First-principles data

CsRbLi2Se2 [#99], on the lattice of CsKLi2Se2; HSE06; calculated bandgap energy 3.42 eV
Cd2Zn3S2Se3 [R3m], -1% biaxial strain in the (11-20) plane; HSE06; calculated bandgap energy 1.76 eV
MoRh3Zn2 [#123]; HSE06; calculated bandgap energy 0.00 eV
yttrium scandate [#161]; PBEsol; calculated bandgap energy 4.57 eV; vs lab value: YScO3 (amorphous): band gap = 6.0 eV (film)
LiBeAs [#194]; LDA; calculated bandgap energy 1.71 eV
Ga2Se3 [Imm2], on the lattice of Ga2S3; MS0; calculated bandgap energy 1.34 eV; vs lab value: unstrained Ga2Se3 (β, Cc): band gap = 2.04 eV (77 K, indirect, electroabsorption)
SrPt5 [#191], +2.4% biaxial strain in the (10-10) plane, other dimensions held; PBEsol; calculated bandgap energy 0.00 eV
In2Ga2N3Sb [#160], at 16 GPa; AM05; calculated bandgap energy 0.00 eV
Cs2Na3LiAsP [Pm]; HSE06; calculated bandgap energy 0.93 eV
Ba2CN2Cl2 [#12]; SG4; calculated bandgap energy 4.17 eV
YGaF6 [#225], +1% biaxial strain in the (001) plane; DD-r²SCANH; calculated bandgap energy 12.98 eV
cadmium telluride [#136]; LDA (VWN); calculated bandgap energy 0.63 eV; vs lab value: CdTe (zincblende, F-43m): band gap = 1.4 eV